Simulation summary

tetragonal Mn3Ti5 (P4/mmm)
functional: DFT-r2SCAN
interband imaginary permittivity ε″ at 0.5 eV: 36
interband imaginary permittivity ε″ at 0.75 eV: 31
interband imaginary permittivity ε″ at 1 eV: 30
interband imaginary permittivity ε″ at 1.25 eV: 27
interband imaginary permittivity ε″ at 1.5 eV: 28
interband imaginary permittivity ε″ at 2 eV: 25